DFT results

amorphous-phase InGaZnO4, O atom (bonded to 2 In, 1 Ga and 1 Zn; 3.48 Å from the defect) at interstitial H (charge +1; as a hydroxyl; nearest metals Zn at 2.3 Å, Zn at 2.4 Å, Zn at 2.5 Å, In at 2.5 Å and In at 2.7 Å) / r²SCAN (remark: such values missed their lab check; a learned potential made the glass) / quadrupole coupling C_Q of ¹⁷O 1.51 MHz / field-gradient asymmetry η 0.84